First-principles data

crystal & symmetry & case & functional & remark & net unpaired spin on all hafnium atoms combined [electrons] & net unpaired spin on all sodium atoms combined [electrons] & net unpaired spin on all oxygen atoms combined [electrons] \\
\hline
monoclinic hafnia & P2$_1$/c & sodium replacing hafnium, charge state -2, total spin 1/2, approximate point group C1 & r²SCAN on HSE06 geometries & this charge is never the stable one & -0.02 & 0.01 & 1.01 \\